DFT results

formula, method, remark, result
"InAlP (In fraction 0.375)/Zn0.5625Mg0.4375S0.75Se0.25 heterojunction, (110) orientation, at the in-plane lattice constant of GaAs0.3125P0.6875", HSE06+SOC, this method failed a lab check: barrier for electrons, electron barrier from the first layer into the second 0.370 eV
"AlSb/InAlAs (In fraction 0.875) heterojunction, (110) orientation, at the in-plane lattice constant of InAs", HSE06+SOC, -, electron barrier from the first layer into the second -1.222 eV; hole barrier from the first layer into the second 0.317 eV; calculated first layer's gap 1.362 eV; calculated second layer's gap 0.457 eV
"GaAs/Al0.1875Ga0.8125As0.5P0.5 heterojunction, (001) orientation, at the in-plane lattice constant of GaAs", HSE06+SOC, -, electron barrier from the first layer into the second 0.237 eV; hole barrier from the first layer into the second 0.257 eV; calculated first layer's gap 1.304 eV; calculated second layer's gap 1.798 eV
La0.5Y0.5InO3/LaInO3 on LaInO3(001), a dielectric-dependent hybrid+SOC, this method failed a lab check: barrier for electrons, electron barrier from the first layer into the second 0.193 eV
"LaGaO3/SrHf0.25Ge0.75O3 heterojunction, (001) orientation, at the in-plane lattice constant of SrHf0.25Ge0.75O3", a dielectric-dependent hybrid+SOC, this method failed a lab check: barrier for electrons, electron barrier from the first layer into the second -1.238 eV
"InGaSb (In fraction 0.4375)/InGaAs (In fraction 0.875) heterojunction, (110) orientation, at the in-plane lattice constant of GaSb", HSE06+SOC, -, electron barrier from the first layer into the second -0.917 eV; calculated second layer's gap 0.177 eV
Ge/Si0.28125Ge0.625Sn0.09375 on Ge(001), HSE06+SOC, -, electron barrier from the first layer into the second 0.040 eV; hole barrier from the first layer into the second 0.088 eV; calculated first layer's gap 0.716 eV; calculated second layer's gap 0.843 eV
"Hg0.625Zn0.0625Cd0.3125S/ZnSeTe (Te fraction 0.0625) heterojunction, (001) orientation, at the in-plane lattice constant of InP", HSE06+SOC, -, electron barrier from the first layer into the second 1.273 eV; hole barrier from the first layer into the second -0.295 eV; calculated first layer's gap 0.953 eV; calculated second layer's gap 1.931 eV
"LaScO3/SrZr0.25Ge0.75O3 heterojunction, (001) orientation, at the in-plane lattice constant of BiGa0.75In0.25O3", a dielectric-dependent hybrid+SOC, this method failed a lab check: barrier for electrons, electron barrier from the first layer into the second -1.678 eV
"AlGaP (Al fraction 0.75)/AlP heterojunction, (001) orientation, at the in-plane lattice constant of GaAs", HSE06+SOC, -, electron barrier from the first layer into the second -0.122 eV; hole barrier from the first layer into the second 0.160 eV; calculated first layer's gap 1.848 eV; calculated second layer's gap 1.886 eV
"InP/InAsP (P fraction 0.375) heterojunction, (001) orientation, at the in-plane lattice constant of InP", HSE06+SOC, -, electron barrier from the first layer into the second -0.294 eV; hole barrier from the first layer into the second -0.393 eV; calculated first layer's gap 1.384 eV; calculated second layer's gap 0.697 eV
"InGaSb (In fraction 0.4375)/InAs heterojunction, (001) orientation, at the in-plane lattice constant of GaSb", HSE06+SOC, -, electron barrier from the first layer into the second -0.782 eV; hole barrier from the first layer into the second 0.718 eV; calculated first layer's gap 0.326 eV; calculated second layer's gap 0.263 eV
β-Al0.5Ga1.5O3/β-Al0.5In0.5GaO3 on β-Ga2O3(010), a dielectric-dependent hybrid+SOC, -, electron barrier from the first layer into the second -0.591 eV; calculated first layer's gap 5.440 eV; calculated second layer's gap 4.691 eV
"InGaAs (In fraction 0.1875)/InGaP (In fraction 0.5625) heterojunction, (110) orientation, at the in-plane lattice constant of GaAs", HSE06+SOC, -, electron barrier from the first layer into the second 0.267 eV; hole barrier from the first layer into the second 0.527 eV; calculated first layer's gap 1.057 eV; calculated second layer's gap 1.851 eV
"In0.75Al0.1875Ga0.0625As0.5P0.5/In0.6875Al0.3125As0.6875P0.3125 heterojunction, (001) orientation, at the in-plane lattice constant of InP", HSE06+SOC, -, electron barrier from the first layer into the second 0.082 eV; hole barrier from the first layer into the second -0.030 eV; calculated first layer's gap 1.256 eV; calculated second layer's gap 1.308 eV
"InAlSb (In fraction 0.25)/GaSb heterojunction, (001) orientation, at the in-plane lattice constant of Al0.75Ga0.25Sb", HSE06+SOC, -, electron barrier from the first layer into the second -0.535 eV; hole barrier from the first layer into the second -0.290 eV; calculated first layer's gap 1.328 eV; calculated second layer's gap 0.503 eV